- monolayer H-terminated Ge(111) (one H per top Ge atom) after adsorbing 0.8 HCl molecules per nm², 1.25 nm² surface cell: r2SCAN+rVV10 (remark: a rebuilt layer, which a real surface needn't reach; from a provisional projection) mean H-Ge ICOHP for added hydrogen bonded to 1 Ge -5.88 eV, mean H-Ge bond order (ICOBI) for added H bonded to 1 Ge 0.86